DFT results

ωB97M-V//r²SCAN+rVV10 run on five-coordinate site of GaF3(01-12), reaction GaCl* + F* + HCl(g) → GaCl2* + HF(g) at a top Ga atom (originally bonded to 5 F), in-plane supercell area: 2.01 nm2 (remark: not checked against measurements; a state may be metastable) finished: reaction energy of the ligand's uptake = 0.24 eV
r²SCAN+rVV10 run on (111) face of germanium with one hydrogen atom chemisorbed on each outermost atom, band of the symmetric Hf-Cl stretch of Cl bonded to Hf (one mode per cell) at the reacting site after the step Ge-H* + HfCl4 → Ge-HfCl3* + HCl, slab model with a cell area of 1.2 nm² (remark: the product may have lower forms) finished: average bond length for the stretching mode = 2.299 angstrom, bond-parallel Cartesian force constant k_∥ between the two bonded atoms = 16.3 eV/Å²
RPBE run on pseudomorphic Nb film on the bare TaC(100) surface (remark: the same calculation in r2SCAN+rVV10 missed its lab check on wetting; a stack has a lower form in a 2×2 cell) finished: energy cost per atom of growing monolayer 2 from strain-free bulk metal = 0.17 eV, energy cost per atom of growing monolayer 3 from strain-free bulk metal = -0.12 eV
r2SCAN run on bixbyite indium(III) oxide in Ia-3, no. 206, Be-on-In substitution, In site with O coordination number 6 and average bond distance 2.19 Å, supercell moment 2 μB for charge +1, 1 μB for charge 0 (remark: the same atoms are lower as another defect; such energies were too low in their lab check) finished: vertical emission energy for radiative electron capture at charge state +1 = 0.76 eV
LAK on r²SCAN geometries run on InGaZnO4 (amorphous), O atom (bonded to 2 In and 2 Zn; 3.73 Å from the defect) at an O vacancy (charge +2; the missing O was bonded to 1 In, 1 Ga and 2 Zn; nearest metals Ga at 2.0 Å, Zn at 2.1 Å, Zn at 2.2 Å, In at 2.4 Å and Ga at 3.5 Å) (remark: such values missed their lab check; a learned potential made the glass) finished: ¹⁷O quadrupole coupling constant (C_Q) = -1.99 MHz
r²SCAN-D4/SMD//B3LYP-D4 with 12 explicit outer waters run on solution-phase equilibrium [Fe(C2HO4)(H2O)5]²⁺ ⇌ [Fe(C2O4)(H2O)4]⁺ + H⁺ + H2O (solvent: water), ligand, in any protonation state: oxalate (remark: the same calculation in ωB97M-V/SMD missed its lab check; the method's mean absolute error on like measurements is 2.6 log units) finished: pK_a at 25 °C = -4.0
LAK + Boltzmann transport with a constant mean free path run on D022 Ni3V in I4/mmm, no. 139, r2SCAN-optimized geometry (remark: the same calculation in r2SCAN missed its lab check; a component's sign depends on the scattering that is assumed) finished: weak-field ordinary Hall coefficient at 295 K with the magnetic field along the a axis = 1.20 ×10⁻¹⁰ m³/C, ordinary Hall coefficient R_0 in the low-field limit (T = 295 K, H ∥ c, negative for electrons) = 0.185 ×10⁻¹⁰ m³/C, ordinary ⟨R_H⟩ (295 K, B → 0, orientation average) = 0.863 ×10⁻¹⁰ m³/C
PBE0-D3(BJ) run on gas-phase reaction Zr(NMe2)3(StBu) → Zr(NMe2)3 + StBu finished: interatomic distance from zirconium to the sulfur atom of the leaving ligand in the reactant = 2.495 angstrom, total Mayer-Wiberg bond order to the leaving ligand = 0.86, relaxed force constant of the bond that breaks = 150 N/m, atoms-in-molecules (AIM) charge on the leaving ligand in the reactant = -0.64 e, electronic dissociation energy with fragments kept at their geometries in the reactant = 398 kJ/mol
HSE06 on r²SCAN geometries run on an extra Cd atom in amorphous Al2O3, mean over cells' lowest sites (remark: not checked against measurements; a learned potential made the glass) finished: trap level E_t − E_v (0/2+) = 3.49 eV
r²SCAN+rVV10 run on β-Si3N4 (0001) facet functionalized with NH2 at 6.0/nm² and NH at 6.0/nm², surface N atom (bonded to 2 H and Si, and to Al of the adsorbate; donating an H bond to N; level with the adsorbate-free surface's top heavy atom; one of 2 alike) beside the adsorbed product of the step N-H* + AlCl3 → N-AlCl2* + HCl, adsorbate coverage of 0.67 per nm² (remark: the product may have lower forms) finished: internuclear distance of the nitrogen-hydrogen bond = 1.02 angstrom, internuclear distance of the nitrogen-silicon bond = 1.79 angstrom, distance from surface N to the bonded Al atom of the adsorbate = 2.18 angstrom, d(H···N) of the donated H-bond = 2.21 angstrom
transition-state theory on HSE06-D3(BJ)//r²SCAN+rVV10 with a ωB97M-V cluster correction run on Si(111) with a single hydrogen atom chemisorbed on each first-layer silicon atom, etch step H2O2(g) → H2O (near the surface, with no covalent bond to it) + O (on a further Si and a further H), with the surface's Si-H parted (the first reaction of H2O2 near the Si-Si back bond of (*Si)Si(OH)3; once the site has reacted with 2 H2O), lateral cell size: 1.15 nm² (remark: r2SCAN+rVV10 missed its lab check on barriers; another bond may react more easily) finished: log10 of the forward rate per vacant site (s⁻¹) from the gas at a reactant partial pressure of 1 Torr and 25 °C = -13.7, log10 of the forward rate per vacant site (s⁻¹) from the gas at a reactant partial pressure of 1 Torr and 250 °C = -7.4, log10 of the forward rate per vacant site (s⁻¹) from the gas at a reactant partial pressure of 1 Torr and 600 °C = -3.9, log10 of the elementary-step rate constant in s⁻¹ from the adsorbed state at T = 25 °C = -10.9, log10 of the elementary-step rate constant in s⁻¹ from the adsorbed state at T = 250 °C = -1.0, log10 of the elementary-step rate constant in s⁻¹ from the adsorbed state at T = 600 °C = 4.2
r2SCAN run on gallium(III) nitride, N-on-Ga antisite, net magnetization 1 μB (q = +1), 0 μB (q = 0) (remark: from an extrapolated curve; such barriers missed their lab check, and real ones can be far lower) finished: classical hole-capture energy barrier from the crossing of the configuration-coordinate curves, initial charge 0 = 0.21 eV
optB88-vdW//rev-vdW-DF2 run on atomic O adsorbed on Mo/Si-terminated tetragonal MoSi2(110) (remark: the same calculation in rev-vdW-DF2 missed its lab check) finished: E_f (vs. H2O(g), H2(g)) = -1.10 eV
HSE06-D3(BJ)//r²SCAN+rVV10 run on amorphous SiO2 film surface with an areal OH density of 4.1/nm², reaction O-H* + Ru(PhEt)(Et-chd) → O-Ru(PhEt)(Et-chd·H)* (Ru(PhEt)(Et-chd) = (1-ethyl-1,4-cyclohexadiene)(ethylbenzene)ruthenium) at a full inhibitor layer of (dimethylamino)trimethylsilane (bound by SiMe3(NMe2) + H* → SiC3H9* + C2H7N; 2.8 per nm²), less one molecule per cell,, 1.45 nm² periodic slab model (remark: not checked against measurements; one patch of a glass that a learned potential made; the slab has a lower form) finished: ΔE_r for forming the adsorbed products from the non-interacting reactants = -0.01 eV
r2SCAN run on amorphous indium gallium zinc oxide with an atomic ratio of In:Ga:Zn = 10:1:1, O atom (bonded to 4 In; 3.72 Å from the defect) at an O vacancy (charge 0; the missing O was bonded to 3 In; nearest metals In at 1.8 Å, In at 2.3 Å, In at 2.3 Å, In at 3.1 Å and In at 3.6 Å) (remark: such values missed their lab check; a learned potential made the glass; it may ionize in a larger cell; the sign means little, as η is near 1) finished: ¹⁷O quadrupole coupling constant (C_Q) = -2.53 MHz, electric field gradient asymmetry parameter = 0.92
RPBE run on adsorbed Cl atom on the bare (100) surface of TiN, 0.86 adsorbates per nm² finished: shortest bond from adsorbate Cl to surface Ti = 2.39 angstrom